First-principles data

crystal; symmetry; functional; result
Cu2RuSc8; C2/m; PET-OMAD-S (machine-learned potential); "G_VRH 36.20 GPa; polycrystalline Young's modulus (Hill) 93.86 GPa; Poisson's ratio (Voigt–Reuss–Hill average) 0.296; longitudinal wave speed c_L in a polycrystal 5.248 km/s; S-wave velocity of the polycrystalline material 2.823 km/s; Debye temperature from elastic wave velocities 348.4 K"
RbNbCl6; R-3m; PET-MAD-S 1.6 (machine-learned potential); "G_VRH 5.36 GPa; polycrystalline Young's modulus (Hill) 14.08 GPa; second-order elastic constant C11 16.71 GPa; second-order elastic constant C12 10.85 GPa; second-order elastic constant C13 7.06 GPa; second-order elastic constant C33 32.13 GPa"